Calculated properties

| Compound | Space group | Case | Theory | Result |
|---|---|---|---|---|
| tetragonal BaRhPF | P4/nmm | - | DFT-PBE | net magnetic moment μ 0.00 Bohr magnetons per atom |
| Ni2(OH)3Br | P21/m | - | DFT-PBE | mean atomic volume 11.9 Å^3/atom |
| monoclinic Li3Ni4Al3O10 | Pm | - | r²SCAN+U | E_f -2.27 eV per atom |
| Ca3CoB | P4/nmm | - | DFT (r2SCAN) | E_f -0.16 eV per atom |
| alpha-titanium monoxide | - | - | DFT-PBE | net magnetic moment μ 0.00 Bohr magnetons per atom |
| CsFe2As2 | I4/mmm | no spin | r²SCAN+rVV10 | mean atomic volume 21.3 Å^3/atom |
| TlSbO4 | Cmmm | - | r²SCAN+rVV10 | E_f -1.25 eV per atom |
| monoclinic Rb3SbSe2F4 | C2 | - | r²SCAN+rVV10 | density 4.21 g/cc; atomisation energy per atom 3.58 eV per atom |
| tetragonal ZrTaSe | P4/nmm | - | r²SCAN+rVV10 | calculated VBM–CBM gap 0.00 eV |
| ScMnH4 | P4/mmm | - | DFT (r2SCAN) | largest local moment 3.44 μB; spontaneous magnetization 0.00 T; abs(P(EF)) 0.0 %; energy advantage of parallel spin alignment over the best alternative arrangement -132 meV per magnetic atom |
| rhombohedral Pd3PbBiS2 | R-3m | compare: mixture | RPBE against the same mixture | RPBE formation energy with respect to the mixture of competing phases 20 meV atom⁻¹ |
| double perovskite Ba2LuNbO6 | - | - | DD-RSH-CAM with spin-orbit coupling | calculated VBM–CBM gap 5.67 eV |
| tetragonal CeThN2 | P4/nmm | - | DFT (r2SCAN) | density 9.83 g/cc; decomposition energy (negative if stable) 8 meV atom⁻¹; atomisation energy per atom 6.60 eV per atom; DOS at EF 0.59 per eV per atom |
| SrV4O10 | C2/m | - | r²SCAN+U | mean atomic volume 15.6 Å^3/atom |
| FePdSb4 | P2/m | - | DFT (r2SCAN) | E_f -0.14 eV per atom |
| LaAuSi | P213 | - | DFT (r2SCAN) | density 8.49 g/cc; atomisation energy per atom 4.86 eV per atom; DOS at EF 0.266 per eV per atom |
| hexagonal CuAl | P63/mmc | - | DFT (r2SCAN) | net magnetic moment μ 0.00 Bohr magnetons per atom |
| orthorhombic NaAlS2 | Pna21 | - | hybrid DFT (HSE06) | mean atomic volume 23.1 Å^3/atom |
| Li4PbO4 | P-43m | - | DFT (r2SCAN) | net magnetic moment μ 0.00 Bohr magnetons per atom |
| orthorhombic Li4CrN3 | Ibca | - | DFT (r2SCAN) | E_f -0.74 eV per atom |
| SrV2O6 | Cmc21 | no spin | r²SCAN+rVV10 | calculated smallest direct gap 2.96 eV |
| Cs2AgAs2O7 | Imm2 | - | DFT (r2SCAN) | decomposition energy (negative if stable) 18 meV atom⁻¹ |
| MnSc2GaO6 | R3m | - | DFT (r2SCAN) | net magnetic moment μ 0.00 Bohr magnetons per atom |
| monoclinic Na2Si3O7·H2O | P21/c | - | r²SCAN+rVV10 | calculated VBM–CBM gap 5.23 eV |
| orthorhombic MnGeF8 | Imm2 | - | DFT (r2SCAN) | largest local moment 2.29 μB; spontaneous magnetization 0.00 T; energy advantage of parallel spin alignment over the best alternative arrangement -1 meV per magnetic atom |
| cubic Gd2NiPt | Fm-3m | - | DFT (r2SCAN) | mean atomic volume 20.8 Å^3/atom |
| cubic RbFeN2 | Fd-3m | - | DFT (r2SCAN) | E_f 0.00 eV per atom |
| NaHg3O3Cl | R-3 | - | r²SCAN+rVV10 | bulk modulus 33 GPa |
| ScAlB | P-3m1 | - | DFT (r2SCAN) | E_f -0.49 eV per atom |
| orthorhombic CsK2Au3S3 | Cmcm | - | r²SCAN+rVV10 | mean atomic volume 28.5 Å^3/atom |
| tetragonal Ba3In2O5F2 | I4/mmm | - | hybrid DFT (HSE06) | calculated smallest direct gap 4.30 eV |
| PbFCl-type barium hydride chloride | - | - | hybrid DFT (HSE06) | E_f -1.74 eV per atom |